At the DFT-r2SCAN level, ZrTiIr4Cu2 (P4/mmm) (at 2 GPa) shows an average volume per atom of 14.3 A^3/atom.
According to DFT (LDA), trigonal Mg₂Zn₄SeTe₅ (P3m1) has an average volume per atom of 27.8 A^3/atom.
According to DFT-r2SCAN, orthorhombic Pb₂SnSTeSe (Cmcm) has an average volume per atom of 30.1 A^3/atom.
According to MACE-MPA-0 (machine-learned potential), Ti2MoPt (P4/mmm) has a G_Hill of 66.14 GPa, a Young's modulus (Voigt–Reuss–Hill average) of 176.4 GPa, a second-order elastic constant C11 of 285.8 GPa, a second-order elastic constant C12 of 135.4 GPa, a second-order elastic constant C13 of 112.2 GPa and a second-order elastic constant C33 of 296.3 GPa.
According to PBE0@PBE, orthorhombic Ta₂MoO₈ (Cmm2) (+0.8% biaxial strain parallel to (100)) has a calculated minimum direct band gap of 3.890 eV.
At the DFT-PBEsol level, tetragonal La₂MnPt₃As₄ (P-4m2) (spins antiparallel between neighbouring (001) planes) shows a DOS within ~0.4 eV of EF of 0.510 states/eV per atom, a maximum local spin moment of 3.373 Bohr magnetons and an E − EFM (FM-initialized reference) of -8.50 meV per Mn atom.
At the WC level, Cs3MoO3H3 (R3) (+1% uniaxial strain along [1-100]) (remark: doubtful) shows a hole conductivity effective mass (directional harmonic mean) of 8.717 m_e.
At the mTASK level, monoclinic C₆H₄ClNO (P2₁) (+2% biaxial strain parallel to (100)) (remark: doubtful) shows a me* of 5.07 m_e.